First-principles data

We ran PBEsol on a free-standing 2D crystal of HfS4Sn and found that its lattice constant a is 3.612 Å, its b lattice parameter is 6.342 Å and its height difference Δz between the highest and lowest atoms is 2.925 Å.

When Ga-site Si (site 2 of 5) in AlGa5N6 (No. 8) (1 in 20) is calculated with PBE, the lattice constant a is 16.62 Å, the b lattice parameter is 3.200 Å, the unit-cell edge length c is 5.218 Å, the mean distance between the dopant and its 4 nearest neighbours is 1.793 Å and the relative change in volume per atom is -0.029 %.